First-principles data

Compound	Symmetry	System	Method	Lowest zone-center optical phonon frequency (negative if imaginary) [1/cm]
CuSi	Immm	at 10 GPa	r2SCAN	104.2